DFT results

crystal; system; functional; r(In–As_leaving) [angstrom]; magnitude of the imaginary wavenumber [cm⁻¹]
first TS of the aqueous In(OH)₂(H₂O)-AsH₂ + HF reaction (In-As bond breaking, cluster model of InAs); "no further explicit waters, etchant at 1 mol/L, a path on which the metal first binds the new group; at this point: 2 H transfers"; B3LYP-D4/C-PCM; 2.584; 572
the second transition state in the aqueous oxidation of the In-As bond of In(OH)2(H2O)-AsH2 (a cluster model of InAs) by H2O2; "4 further explicit waters, etchant at 1 mol/L, multistep oxidation; at this point: 2 H transfers"; B3LYP-D4/C-PCM; 2.666; 637
third TS of the aqueous In(OH)₂(H₂O)-AsH₂ + H₂SO₄ reaction (In-As bond-breaking pathway, cluster model of InAs); "3 further explicit waters, etchant at 1 mol/L, its parts already together, a path on which the metal first binds the new group; at this point: In-As breaks"; B3LYP-D4/C-PCM; 3.239; 59
In(OH)₂(H₂O)-AsH₂ cluster model of InAs at the first transition state of indium–arsenic bond scission by OH⁻ in water; "3 further explicit waters, etchant at 1 mol/L, hydrolysis; at this point: In-As breaks"; B3LYP-D4/C-PCM; 3.623; 54